First-principles data

compound & symmetry & method & remark & me* [m0] \\
\hline
YPb2BiO6 & C2/m, #12 & r2SCAN & - & 0.52 \\
ZnGeN2 & I-42d & r2SCAN & - & 0.18 \\
FrCs3I4 & Cmmm & HSEsol & - & 0.33 \\
ordered MgS0.4Se0.4Te0.2 & R3m, #160 & PBEsol & - & 0.21 \\
ordered ScOCl0.5I0.5 & P4mm, #99 & r2SCAN & - & 3.76 \\
ordered BeHg2Te2.5Se0.5 & Cm, #8 & r2SCAN & - & 0.08 \\
BaMgAsBr & P4/nmm, #129 & vdW-DF2 & - & 0.29 \\
Y2Ga2AlSb5 & R3m, #160 & r2SCAN+D3(BJ) & - & 0.08 \\
PbZn3Se4 & P-43m & r2SCAN & - & 0.24 \\
Ba3STe2 & I4/mmm, #139 & LDA & doubtful & 0.32 \\
Li2BiSbSe4 & P2/m, #10 & r2SCAN+D3(BJ) & - & 0.21 \\
ordered NaBeAs0.5P0.5 & C2/m, #12 & HSE06 & - & 0.53 \\
Ba2AlBiO6 & Fm-3m, #225 & AK13 & - & 0.18 \\
NaLiMgSe2 & I-4m2, #119 & PBEsol & - & 0.20 \\
NaLi2TlI4 & Cmmm, #65 & PBEsol & doubtful: two programs disagree under PBEsol & 0.40 \\
ordered Zn0.5Cd0.5N6 & P1, #1 & r2SCAN & doubtful & 1.24 \\